DFT results

clean Cu(111), C atom (in C5H5; bonded to H and 2 C, and to Cu of the surface; one of 5 alike) of reacted LaCp3 (split into C10H10La (on Cu) and C5H5 (on Cu)), coverage 1.14 × 10¹⁴ cm⁻² | PBEsol ΔSCF on r2SCAN+rVV10 geometries (remark: its lab check passed, but had no case like this; other products may be lower) | core-level C 1s binding energy (from the Fermi level, calibrated to one measured line): 284.32 eV
polar orthorhombic Hf0.25Zr0.75O2 (space group 29) with a cation-site Si fraction of 6.25%, stress-free cell, one SQS of composition Zr23Hf7Si2O64, uniform +P to -P reversal, polar ↔ spacer layers | DFT (PBEsol) (remark: not checked against measurements; a more distorted form of the stress-free polar phase is lower) | switching barrier: 18.6 meV per formula unit | energy of the reversed state relative to the start, with the dopants left in place: -1.2 meV per formula unit | spontaneous polarization (half the charge switched along c): 41.0 μC/cm²
a-InZnO (In:Zn = 1:2), O atom (bonded to 1 In and 3 Zn at 1.90 to 2.14 Å), defect-free quenched configuration #3 | HSE06 on r2SCAN geometries (remark: such values missed their lab check; a learned potential made the glass; the sign means little, as η is near 1) | quadrupole coupling C_Q of ¹⁷O: -1.51 MHz
3C-silicon carbide (space group F-43m, No. 216), magnesium at the silicon position (MgSi), 3C polytype, charge +1, spin 3/2, about Td symmetry, nucleus: Si with 4 C at 1.88 to 1.89 Å, 3.42 Å from the atom with the most spin, mean of 12 alike | HSE06 hybrid DFT (remark: the isotropic part lacks core polarization) | isotropic ²⁹Si hyperfine coupling a: 1.40 MHz | axial ²⁹Si hyperfine coupling b (A∥ = a + 2b): -0.10 MHz
SiO2(101) (α-cristobalite, single SiOH: 4.9 nm⁻²), C atom (in C4H10GaO3; bonded to 2 H, O and C) of the adsorbed product of the step O-GaEt2* + O3 → O-GaEt(OOOEt)* (earlier: GaEt3 binds at O-H and loses Et as C2H6), coverage 0.61 × 10¹⁴ cm⁻² | PBEsol ΔSCF on r2SCAN+rVV10 geometries (remark: not checked against measurements; the product may have lower forms) | core-level C 1s binding-energy shift (relative to C bonded to 3 H and C in gaseous GaEt3): 0.98 eV
HfO2(-111) (monoclinic, hydroxylated, 2.3 terminal OH + 2.3 bridging OH + 2.3 H2O per nm²), surface Hf atom (bonded to 7 O; 2.0 Å below the adsorbate-free surface's top heavy atom) beside intact adsorbed Hf(NMe2)4, coverage 0.76 × 10¹⁴ cm⁻² | HSE06 ΔSCF on r2SCAN+rVV10 geometries (remark: its lab check passed, but had no case like this; at best metastable, as a reacted form is lower; a bond of the surface opens; less sure for a transition metal in a compound) | core-level Hf 4f7/2 binding-energy shift (relative to the substrate's own line): 0.27 eV
niobium(IV) carbide (space group Fm-3m, No. 225), oxygen interstitial (O_i), energetically most favorable site, O supplied by H2O precursor, H2 given off | r2SCAN+rVV10 on rescaled r2SCAN geometries (remark: not checked against measurements; the defect's cell may have distorted, which slightly raises its energy) | solution energy (without zero-point energy): 3.76 eV | solution energy (with zero-point energy from r2SCAN): 3.52 eV
amorphous In-Ga-Zn oxide (In:Ga:Zn = 3:1:1), O atom (bonded to 1 In and 2 Zn at 1.91 to 2.09 Å), defect-free, quenched sample 8 | r2SCAN meta-GGA (remark: such values missed their lab check; a learned potential made the glass) | quadrupole coupling C_Q of ¹⁷O: 4.87 MHz | field-gradient asymmetry η: 0.81